Computed values

| Crystal | Space group | Case | Theory | Result |
|---|---|---|---|---|
| Sn$_2$Co$_2$CuAg$_3$ | Amm2, No. 38 | uniaxially strained by +3% along [100], zero transverse strain | CHGNet 0.3.0 (machine-learned potential) | energy relative to the unstrained cell 6.063 meV/atom; uniaxial stress, positive in tension 3.653 GPa |
| ordered InTe$_{0.5}$S$_{0.5}$ | Fmmm, No. 69 | (010)-plane biaxial strain: +3%, cell clamped out of plane | r²SCAN | energy relative to the unstrained cell 10.70 meV/atom; mean in-plane stress, positive in tension 1.814 GPa |
| ordered Na$_{0.5}$Li$_{0.5}$NbO$_3$ | R3, No. 146 | shear strain of +4.5% between the [0001] and [11$\bar{2}$0] directions | PET-OMat-S (machine-learned potential) | energy relative to the unstrained cell 1.561 meV/atom; shear stress 0.878 GPa |
| thortveitite (scandium pyrosilicate) | C2/m, No. 12 | (001) in-plane biaxial strain of +1% | rigid-ion Morse (force field) | energy relative to the unstrained cell 1.680 meV/atom; mean in-plane stress, positive in tension 2.248 GPa |
| PtGe$_2$ (platinum digermanide) | Pnnm, No. 58 | shear strain of +3% between the [010] and [100] directions | PET-OMat-S (machine-learned potential) | energy relative to the unstrained cell 3.489 meV/atom; shear stress 1.935 GPa |
| 3R-tungsten(IV) sulfide | R3m, No. 160 | (10$\bar{1}$0) in-plane biaxial strain of +1% | GFN1-xTB (tight binding) | energy relative to the unstrained cell 1.517 meV/atom; mean in-plane stress, positive in tension 1.391 GPa |
| RbKPtI6 | F-43m | -0.75% uniaxial strain along [111] | PBEsol | energy relative to the unstrained cell 0.143 meV/atom; uniaxial stress, positive in tension -0.151 GPa |
| ordered Sn$_{0.75}$Si$_{0.25}$C | P$\bar{4}$3m, No. 215 | (001) in-plane biaxial strain of +2.4% | optB86b-vdW | energy relative to the unstrained cell 12.21 meV/atom; mean in-plane stress, positive in tension 5.425 GPa |
| ordered InSe$_{0.5}$S$_{0.5}$ | - | freestanding sheet, +4% in-plane uniaxial strain perpendicular to the shortest lattice vector | MACE-MPA-0 (machine-learned potential) | energy relative to the unstrained cell 8.811 meV/atom; uniaxial stress, positive in tension 1.993 N/m |
| ZnSe (zinc monoselenide) | R3m, No. 160 | (0001)-plane biaxial strain: +1.5%, cell clamped out of plane | Stillinger-Weber (force field) | energy relative to the unstrained cell 4.755 meV/atom; mean in-plane stress, positive in tension 2.224 GPa |
| Cu$_5$AgPt$_2$ | Cmmm, No. 65 | (010) in-plane biaxial strain of -0.75% | SevenNet-l3i5 (machine-learned potential) | energy relative to the unstrained cell 0.834 meV/atom; mean in-plane stress, positive in tension -1.328 GPa |
| As$_2$Se$_3$ (diarsenic triselenide) | - | freestanding sheet, in-plane ε$_{xx}$ = ε$_{yy}$ = +2.4% | LDA | energy relative to the unstrained cell 7.096 meV/atom; mean in-plane stress, positive in tension 0.927 N/m |
| Cd3SeTe2 | Cm | +1% uniaxial strain along [001] | PBEsol | energy relative to the unstrained cell 0.199 meV/atom; uniaxial stress, positive in tension 0.242 GPa |
| GeS$_2$ (germanium disulphide) | - | freestanding sheet, +3% in-plane uniaxial strain perpendicular to the shortest lattice vector | PBEsol | energy relative to the unstrained cell 7.630 meV/atom; uniaxial stress, positive in tension 2.190 N/m |
| Zn$_2$CdMg$_3$O$_6$ | P3m1, No. 156 | (0001)-plane biaxial strain: +2%, cell clamped out of plane | PBE | energy relative to the unstrained cell 7.504 meV/atom; mean in-plane stress, positive in tension 4.694 GPa |
| Au$_4$Ru | R$\bar{3}$m, No. 166 | (0001)-plane biaxial strain: +1.5%, cell clamped out of plane | SevenNet-0 (machine-learned potential) | energy relative to the unstrained cell 7.315 meV/atom; mean in-plane stress, positive in tension 4.274 GPa |